Computed values

Q: What does RPBE ΔSCF on r2SCAN+rVV10 geometries give for a surface W atom (bonded to H and 10 W; level with the adsorbate-free surface's top heavy atom; one of 2 alike) beside the adsorbed product of the step B2H6 → H* + B2H5* (B2H6 dissociates at its B-H bond) on clean W(110) surface (coverage = 0.88/nm2) (remark: its lab check passed, but had no case like this; the product may have lower forms)?
A: The W 4f7/2 binding energy (referenced to the Fermi level, calibrated to one measured line) is 31.20 eV and the ΔBE(W 4f7/2) vs. the substrate peak is -0.20 eV.